[DFT (r2SCAN)] SrCd2O3 [R3m]: calculated EP at the smallest direct gap = 0.52 eV, calculated offset of the absorption edge above Eg = 0.34 eV
[r2SCAN+rVV10] AuKS2 [C2/m], gap: HSE06, wavelength: 450, thickness: 500: calculated EP at the smallest direct gap = 0.04 eV
[r2SCAN+rVV10] cristobalite-like GeSe2 [I-42d]: calculated EP at the smallest direct gap = 2.70 eV, calculated offset of the absorption edge above Eg = 0.54 eV
[DFT (r2SCAN)] Rb2W2O7 [P21/c]: calculated EP at the smallest direct gap = 0.00 eV